Computed values

Crystal & Space group & Case & Theory & Remark & Result \\
\hline
hydroxyl-terminated alpha-Al$_2$O$_3$(1$\bar{1}$02) with 4.1 terminal and 4.1 bridging OH groups per square nanometer & - & O atom (in C5H7O2; bonded to C, and to Al of the surface; accepting an H bond from O; O-C 1.28 Å, O-surface Al 1.86 Å) of reacted acetylacetone (enol) (split into C5H7O2 (on Al) and H (on O)), surface concentration Γ = 0.82 nm⁻² & r2SCAN on r2SCAN+rVV10 geometries & other products may be lower & Bader charge of O (ground state) -1.33 e; Bader charge of O (with the core hole, counting its charge) -0.79 e; adsorbate's gain of Bader electrons with the core hole (which overstates the charge transfer) 0.16 \\
reaction Al(C2H5)(EtCp)* → Al(C2H5)* + (EtCp)* on Al-terminated Ni2Al3(10-11) & - & - & RPBE//rev-vdW-DF2 & this method puts whole depositions too far uphill; an adsorbate's ring lies on the surface, and has nearly left its metal & reaction energy (each species adsorbed separately) -0.73 eV \\
baddeleyite-type HfO$_2$ & - & titanium–fluorine complex (Ti$_{Hf}$–F$_{i}$), charge -2, spin 1/2, about C1 symmetry, nucleus: Ti with 7 O at 1.97 to 2.39 Å, part of the defect and with the most spin & HSE06 & transition-metal guests' couplings missed their lab check; much of the isotropic part may be the PAW potential's error; the orbital term is left out, and may be large & isotropic ⁴⁷Ti hyperfine coupling a 41.6 MHz \\
amorphous In-Zn oxide (In:Zn = 2:1) & - & O atom (bonded to 3 In and 1 Zn; 3.57 Å from the defect) at interstitial H (charge -1; as a hydroxyl; nearest metals Zn at 2.5 Å, In at 2.6 Å, In at 2.6 Å, Zn at 2.7 Å and In at 2.9 Å) & r²SCAN & such values missed their lab check; a learned potential made the glass; it may ionize in a larger cell; metals trap two of the electrons, and in HSE06 such forms are almost never as stable as charge +1; includes a lasting rearrangement of the glass & quadrupole coupling C_Q of ¹⁷O 1.13 MHz; field-gradient asymmetry η 0.52 \\
CaCuSn & #44 & at the r2SCAN equilibrium geometry, lattice constants ordered a < c < b & HSE06 & - & product ρλ of resistivity and mean free path (constant mean free path, along a) 16.8 ×10⁻¹⁶ Ω m²; product ρλ of resistivity and mean free path (constant mean free path, along b) 39.0 ×10⁻¹⁶ Ω m²; product ρλ of resistivity and mean free path (constant mean free path, along c) 39.8 ×10⁻¹⁶ Ω m²; product ρλ of resistivity and mean free path (constant mean free path, from the conductivity's mean over directions) 27.2 ×10⁻¹⁶ Ω m² \\
amorphous In-Ga-Zn oxide (In:Ga:Zn = 1:1:2) & - & O atom (bonded to 2 In and 2 Zn; 3.44 Å from the defect) at an O vacancy with one H 4.3 Å away (charge -1; as H on metal; the missing O was bonded to 2 In and 2 Zn; the metals nearest to the vacant site are In at 1.7 Å, Zn at 1.9 Å, Zn at 2.0 Å, Zn at 2.6 Å and Zn at 3.3 Å) & LAK on r2SCAN geometries & such values missed their lab check; a learned potential made the glass; it may ionize in a larger cell; metals trap two of the electrons, and in HSE06 such forms are almost never as stable as charge +1; includes a lasting rearrangement of the glass & quadrupole coupling C_Q of ¹⁷O 2.75 MHz \\
clean Mo(110) & - & band of the antisymmetric deformation of CH3 bonded to Mo and Si (mixed with the umbrella of CH3 bonded to N; the higher in wavenumber of 2 such; 2 modes per cell) at the reacting site after the step SiMe3(NMe2) → SiMe3* + NMe2*, cell covering 1.1 square nanometres & r2SCAN+rVV10 & such values missed their lab check in r2SCAN+rVV10; the product may have lower forms & harmonic wavenumber (intensity-weighted mean) 1456 cm-1; harmonic wavenumber with D in place of H 1068 cm-1 \\
breaking of the Si-O bond in a cluster model of SiO$_2$, SiF$_3$-OSiH$_3$, on reaction with F⁻ in the aqueous phase & - & associative attack at 1 molar etchant, with 4 more water molecules included explicitly & ωB97M-V/SMD//B3LYP-D4 & this method missed its lab check & gas-phase electronic part of the Gibbs energy barrier at 25 °C 40.0 kJ/mol; continuum solvation part of the Gibbs energy barrier at 25 °C -10.1 kJ/mol; zero-point part of the Gibbs energy barrier at 25 °C -0.1 kJ/mol; thermal enthalpy part of the Gibbs energy barrier at 25 °C -3.6 kJ/mol; entropic (-TΔS) part of the Gibbs energy barrier at 25 °C 7.8 kJ/mol \\